Computed values

Ba3ZnO4 (R-3c), (0001) surface / r²SCAN / E_vac − E_VBM 3.24 eV
CaZrGeO₅ (No. 2) / r²SCAN / ΔHf -2.98 eV atom⁻¹
Sc₆Ir₂O (No. 14) / r²SCAN / crystal elongation from the Wulff construction 1.05 / particle flatness (Wulff model) 1.019 / Wulff area ratio A_{hkl}/A_total for the dominant form 17 % / weighted surface energy γ̄ (Wulff shape) 1.43 J/m2 / energy of formation for a particle 5 nanometres in size -1.087 eV atom⁻¹ / sphericity of the equilibrium crystal shape 0.96
Cd3ZnS4 (I-42m) / HSE / net spin moment 0.00 Bohr magnetons per atom
TiTaSi (No. 70), (131) surface plane / r²SCAN / workfunction 4.39 eV
CdBe₂Se₃ (No. 43), point defect Cu_Cd / the study of a defect in DD-RSH-CAM (with r2SCAN's lattice and size correction) / DD-RSH-CAM acceptor transition level of the defect relative to the valence band maximum 1.70 eV / min(ET − EV, EC − ET) for the deepest defect level in DD-RSH-CAM 1.70 eV
MnCo₇ (No. 187) / r²SCAN / D_calc 8.74 g/cm^3 / decomposition energy (negative if stable) 131 meV atom⁻¹ / cohesive energy of the solid 4.47 eV atom⁻¹ / density of states at the Fermi energy 0.84 per eV per atom
AgAl₅S₈ (No. 216) / HSE / computed band gap 2.39 eV